Calculated properties

monoclinic Bi4 O11 V2 (P2_1/c, monoclinic)
functional: a search for surface states (r2SCAN)
theoretical reach of empty surface states into the gap: 0.00 eV
theoretical reach of filled surface states into the gap: 0.35 eV
theoretical part of the gap that surface states fill: 0.35 eV

orthorhombic Ca1 Nb2 O4 (Pbcm, orthorhombic)
functional: r²SCAN
bulk modulus: 167 GPa